| formula | case | method | remark | vacuum potential energy step change from the unmodified surface, relative to the deep-slab potential [eV] |
|---|---|---|---|---|
| initially bare monoclinic ZrO2 (-111) surface at a HBr coverage of 6.8 nm⁻² | 1.33 nm² surface cell | rev-vdW-DF2//r2SCAN+rVV10 | a rebuilt layer, which a real surface needn't reach | 1.44 |